Computed values

(101) face of α-cristobalite (SiO<sub>2</sub>) bearing 4.9 silicon–hydrogen bonds per square nanometer, reaction HfCp(NMe2)3 → Hf(C5H5)(NMe2)2* + NMe2* (opening one of the surface's Si-O bonds; HfCp(NMe2)3 = (cyclopentadienyl)tris(dimethylamido)hafnium), 1.63 nm² surface unit cell; r2SCAN+rVV10; Bader charge of the reacting Si atom at the transition state: 3.25 e; Bader charge of the reacting O atom at the transition state: -1.56 e; Bader charge of the reacting Hf atom at the transition state: 2.42 e; Bader charge of the reacting N atom at the transition state: -1.39 e